{"compound": "tetragonal AuLa₃N₃", "space_group": "P4/mmm", "system": "+0.75% axial strain in the [100] direction", "method": "DFT-r2SCAN", "density of states within about 0.2 eV of the Fermi energy [states/eV per atom]": 0.255, "total energy per atom referenced to zero strain [meV per atom]": 0.499, "longitudinal stress in uniaxial tension (+) or compression (−) [GPa]": 1.175}
{"compound": "tetragonal Cu₂Ga₅Ti", "space_group": "I4/mmm", "method": "PET-OMat-S (machine-learned potential)", "wavenumber of the lowest-lying optical phonon at the Brillouin zone centre (negative if imaginary) [cm⁻¹]": 77.82}